At the r2SCAN level, SrLaPd2In4 (Amm2) shows a permittivity at 633 nm (ε1) of 1.4 and a permittivity at 633 nm (ε2) of 20.